Simulation summary

Task: estimate the r²SCAN0 result for a Br_Se center in Ga4SeS3 (P3m1) (-2.4% biaxial strain in the (0001) plane, 1/4 doping).
Answer: calculated max. energy gap near E_F 1.498 eV and calculated gap between the highest occupied and lowest unoccupied levels 0.000 eV